Calculated properties

tetragonal Ti4CuPt3Al8 (I4/mmm) by r²SCAN => energy of mixing from TiCuAl2 and TiPtAl2 in the P4/mmm structure -12.71 meV/atom